* Al(C2H5)2 adsorbed on Al/Sc-terminated Al3Sc(111): rev-vdW-DF2 shortest bond from adsorbate Al to surface Al 2.68 Å, shortest bond from adsorbate Al to surface Sc 2.83 Å, shortest bond from adsorbate C to surface Sc 2.72 Å, shortest bond from adsorbate H to surface Sc 2.27 Å, longest Al-C bond length within the adsorbate 2.03 Å, C-C bond length within the adsorbate 1.54 Å